r2SCAN+rVV10 run on Pnma NiSi(011) on R-3m Bi(01-12) finished: interfacial work of separation = 1.32 J/m², minimum atom–atom distance between film and substrate = 2.65 angstrom, work function of NiSi minus that of Bi = 0.762 eV
r2SCAN+rVV10 with HSE06 band edges run on R-3m LiPb(01-12)/I-42d AgAlS2(101) stack (remark: this method failed a lab check: a barrier's change between two metals on one substrate) finished: barrier height ΦBn = 1.25 eV, barrier height ΦBp = 1.94 eV
r2SCAN+rVV10 run on Ti2WSi6 (C222) finished: work of adhesion to Zn(0001) (r2SCAN+rVV10) = 2.05 J/m²
r2SCAN+rVV10 with HSE06 band edges run on P63/mmc BN(0001)/R-3 Y6WO12(10-11) interface finished: hole barrier from BN into Y6WO12 = 1.80 eV, electron barrier from Y6WO12 into BN = 2.90 eV
r2SCAN+rVV10 run on Im-3m Ta(110) on R-3c AlF3(10-14), fit 2 (remark: this method failed a lab check: work of separation) finished: interfacial work of separation = 0.969 J/m²
HSE06 with spin–orbit coupling run on In0.5625Ga0.4375As0.25P0.75/In0.75Al0.25As on InP(001) finished: electron barrier from In0.5625Ga0.4375As0.25P0.75 into In0.75Al0.25As = -0.156 eV, hole barrier from In0.5625Ga0.4375As0.25P0.75 into In0.75Al0.25As = -0.144 eV, theoretical band gap Eg of In0.5625Ga0.4375As0.25P0.75 = 1.18 eV, theoretical band gap Eg of In0.75Al0.25As = 0.878 eV
r2SCAN+rVV10 run on Pm-3n Cr3Si(100) on P-4m2 AlInAs2(100) [zincblende (110)] finished: minimum atom–atom distance between film and substrate = 2.38 angstrom, interface dipole (ID) = -0.569 eV
r2SCAN+rVV10 run on P63/mmc Zr(0001) on Im-3m Mo(110) finished: interfacial work of separation = 4.55 J/m², minimum atom–atom distance between film and substrate = 2.64 angstrom, work function of Zr minus that of Mo = -0.240 eV